- Ca3LaAs3 (P213): r²SCAN+rVV10 electrons per atom (filled shells, La 5d) 2.1, electrons per atom (filled shells, La 4f) 0.2, band centre from the valence band top (filled shells, La 4f) -1.12 eV, electrons per atom (filled shells, As 4s) 1.7, band centre from the valence band top (filled shells, As 4s) -9.63 eV, electrons per atom (filled shells, As 4p) 4.6